Simulation summary

Within DFT (r2SCAN), LaY3Al8 (R3m) is found to have a reflectance (λ = 450 nm) of 56 %, a reflectance (λ = 550 nm) of 62 %, a reflectance (λ = 633 nm) of 62 % and a reflectance (λ = 650 nm) of 62 %.
Mg3RhAu2In3 (P-62m) was studied in DFT (r2SCAN), where its reflectance (λ = 450 nm) equals 56 %, its reflectance (λ = 550 nm) equals 54 %, its reflectance (λ = 633 nm) equals 70 % and its reflectance (λ = 650 nm) equals 71 %.
hexagonal In$_{3}$Pt$_{2}$PdLa$_{3}$ (P$\bar{6}$2m) was studied in DFT (r2SCAN), where its reflectance (λ = 450 nm) equals 42 %, its reflectance (λ = 550 nm) equals 51 %, its reflectance (λ = 633 nm) equals 57 % and its reflectance (λ = 650 nm) equals 57 %.
tetragonal GaZrSc$_{2}$ (P4/mmm) was studied in DFT (r2SCAN), where its reflectance (λ = 450 nm) equals 48 %, its reflectance (λ = 550 nm) equals 53 %, its reflectance (λ = 633 nm) equals 59 % and its reflectance (λ = 650 nm) equals 60 %.